Computed values

Formula; Symmetry; Case; Method; Remark; Result
•N=Si2 center near the Si3N4 interface with polar Al0.25Ga0.75N surfaces; -; 3.3 Å into the amorphous Si3N4 from interface 2, the N face, (000-1), of Al0.25Ga0.75N against Si3N4, total charge 0, reaction: N• + H2 → N-H + H; RPBE; "one path at one site in one model; the released atom ends up bonded, not free; more than one step, with one saddle converged; not checked against measurements"; reverse reaction barrier 1.28 eV
a-Ta2O5 with an OH site density of 4.7 sites/nm²; -; "reaction Ru(tmm)(CO)3 → Ru(tmm)(CO)2* + CO (Ru(tmm)(CO)3 = tricarbonyl(trimethylenemethane)ruthenium) at a full inhibitor layer of (dimethylamino)trimethylsilane (bound by SiMe3(NMe2) + H* → SiC3H9* + C2H7N; 3.9 per nm²), less one molecule per cell,, surface cell area 1.27 nm²"; rev-vdW-DF2//r²SCAN+rVV10; "not checked against measurements; one patch of a glass that a learned potential made; the slab has a lower form"; "ETS − E(separated reactants) 1.74 eV; activation energy from the adsorbed state 2.21 eV; increase in TS energy caused by the inhibitor, relative to the uninhibited surface, each at its best site 0.86 eV; final-state energy with products adsorbed, relative to reactants at infinite separation 1.53 eV; overall reaction energy, separated reactants to separated products 1.54 eV"
aqueous-phase [Ag(C6H5N3)(H2O)3]+; -; "roughly tetrahedral, singlet, ligand bound by 1 ring N, protonated at ring N; ligand, in any protonation state: benzotriazole"; B3LYP-D4/C-PCM with 12 explicit outer waters; -; "⟨r(Ag–N_ring)⟩ 2.226 Å; mean Ag–O(H2O) bond length 2.455 Å; number of hydrogen bonds donated to outer-sphere water molecules 7; total number of HBs accepted from the outer solvating waters 5"
InGaZnO4 with an amorphous structure; -; "O atom (bonded to 1 In, 1 Ga and 1 Zn; 1.59 Å from the defect) at an O vacancy holding two H (charge +2; as one H on metal and a hydroxyl; the missing O was bonded to 2 In, 1 Ga and 1 Zn; nearest metals Ga at 2.0 Å, In at 2.2 Å, Zn at 2.5 Å, In at 2.5 Å and Zn at 3.2 Å)"; LAK on r²SCAN geometries; "such values missed their lab check; a learned potential made the glass; the sign means little, as η is near 1"; ¹⁷O quadrupolar coupling constant C_Q -3.44 MHz
interstitial F in amorphous In-Ga-Zn oxide (In:Ga:Zn = 4:1:1); -; at a site where it rests at charge -1 as a fluoride ion, with F bonded to In at 2.16 Å, In at 2.26 Å, In at 2.38 Å, Fermi level at the conduction band minimum, against ½F2; HSE06 hybrid DFT; "a learned potential made the glass; not checked against measurements; one site in one model"; formation energy at charge -1 -2.71 eV
titanium monoaluminide (TiAl); P4/mmm; random distribution of interstitial oxygen, concentration of 11.8 per 100 host sites; r²SCAN on PBEsol geometries; -; N(EF) 0.64 states/(eV atom)
wet-etch step in which H3PO4 in water breaks the Ge-O bond of Ge(OH)3-OSi(OH)3 (cluster model of the oxide formed on SiGe); -; associative pathway, 3 additional explicit waters, etchant concentration 1 mol/L; PBE0-D3(BJ)/SMD//B3LYP-D4; this method missed its lab check; "ΔG‡(25 °C, largest rise from reactants or any earlier minimum) 45.5 kJ mol⁻¹; log10 k (Eyring, per bond, k in s⁻¹, 25 °C, 1 M etchant) 4.8"
the gas-phase dissociative electron attachment e⁻ + InMe2Et → InMeEt⁻ + CH3; -; -; PBE0-D3(BJ)//ωB97X-D3(BJ); not checked against measurements; 0 K thermochemical limit for the reaction 1.41 eV
[GeCl4(OH)(H2O)]⁻ in aqueous solution; -; six-coordinate octahedral, total spin 0; ωB97M-V/SMD//B3LYP-D4 with no outer waters; -; "WBI_min(Ge–Cl) 0.61; largest WBI among the Ge–Cl bonds 0.69; Wiberg bond order of the Ge–hydroxide bond 0.67; Ge–O(water) Wiberg bond order 0.26"
two-atom system of uncharged Y and Ir in free space; -; lowest-energy state found, with respect to the isolated atoms; scalar-relativistic Hartree-Fock; not checked against measurements; "interatomic potential at 0.35 Å 10147.2 eV; interatomic potential at 0.4 Å 6983.5 eV; interatomic potential at 0.45 Å 4904.0 eV; interatomic potential at 0.5 Å 3467.2 eV; interatomic potential at 0.6 Å 1848.2 eV; interatomic potential at 0.7 Å 1066.7 eV"
gaseous TaO2; -; name: tantalum dioxide; ωB97M-V without VV10//ωB97X-D3(BJ); not checked against measurements; rotationally averaged electronic polarisability in the static limit 9.81 Å3
aqueous conversion of [MoF6(H2O)] (capped trigonal prismatic, singlet) to [MoF6(H2O)2] (dodecahedral, singlet); -; liquid water as the balancing species; PBE0-D3(BJ)/SMD//B3LYP-D4 with no outer waters; not checked against measurements; ΔG° at 25 °C 25.0 kJ mol⁻¹
HfO2(001) (monoclinic, aminated, 3.8 bridging NH2 + 3.8 bridging OH per nm²); -; "surface O atom (bonded to H and 2 Hf; donating an H bond to O; 0.9 Å below the surface's top heavy atom; one of 4 alike)"; r²SCAN on r²SCAN+rVV10 geometries; the surface is metastable, as it has a lower form; "ground-state Bader charge of O -1.36 e; final-state partial charge on O from Bader analysis, including the charge of the core hole -0.83 e"
loss of one H atom from adsorbed (CH3)3CNH to the surface, forming (CH3)3CN* and H*, on Si-terminated Mo5Si3(110); -; -; r²SCAN+rVV10//rev-vdW-DF2; not checked against measurements; reaction energy for separately adsorbed reactants and products -0.34 eV
undoped tetragonal Hf0.75Zr0.25O2 (P42/nmc) with charge-uncompensated vacancies on 3.12% of O sites; -; stress-free, Hf24Zr8O62 SQS supercell, one configuration; r²SCAN+rVV10; -; "mass per unit volume 9.451 g/cm^3; effective frequency of the polar phonons 162 cm^-1"
a-Al2O3 with an OH site density of 7.2 sites/nm²; -; "reaction O-[C3H9Si]* + MoO2Br2 → O-MoO2Br* + [C3H9Si]Br at a full inhibitor layer of (dimethylamino)trimethylsilane (bound by SiMe3(NMe2) + H* → SiC3H9* + C2H7N; 2.7 per nm²), less one molecule per cell,, in-plane cell area 1.11 nm², pressure of the gas 10 Pa"; transition-state theory on HSE06-D3(BJ)//r²SCAN+rVV10; "not checked against measurements; one patch of a glass that a learned potential made; the slab has a lower form; with estimated vibrations"; decadic logarithm of the rate coefficient in s⁻¹ for reaction out of the adsorbed state at 400 °C 0.8